Computed values

Compound  Space group  Method  Calculated minimum direct band gap [eV]
La₂Ti₂Ge₂O₁₁  Cm, monoclinic  HSE06  4.41